Calculated properties

[r²SCAN] ZrNbGe2Sb2 (P4mm), 121Sb Mössbauer spectrum: mean isomer shift against InSb = 0.53 mm/s
[r²SCAN] La12SnSi6 (Im-3): colour CIELAB (L*) = 79, colour CIELAB (a*) = -2, colour CIELAB (b*) = 6, colour CIELAB (C*) = 6
[r²SCAN+U] Li2FeCr(PO4)2 (P21/m): formation energy = -2.37 eV/atom
[r²SCAN+rVV10] CsBeVSe3 (Cmcm): volume = 24.5 Å³/atom
[r²SCAN+rVV10] NbS2 (R-3m): nearest neighbours (Nb–S) = 2.48 Å
[HSE06] KCdAsCl6 (P312): calculated band gap = 4.40 eV
[r²SCAN] Ir4SiP (P4/mmm): plasma frequency = 8.25 eV, rms Fermi velocity = 7.85 ×10⁵ m/s, resistivity times mean free path = 6.79 ×10⁻¹⁶ Ω m², lowest plasma frequency = 8.14 eV, highest plasma frequency = 8.30 eV, resistivity times mean free path along best axis = 6.71 ×10⁻¹⁶ Ω m²
[r²SCAN+rVV10] TlAcMnSe3 (P21/m): electrons per atom (filled shells, Ac 5f) = 0.5, band centre from the valence band top (filled shells, Ac 5f) = -2.28 eV, electrons per atom (filled shells, Se 4p) = 4.7, band centre from the valence band top (filled shells, Se 4p) = -1.98 eV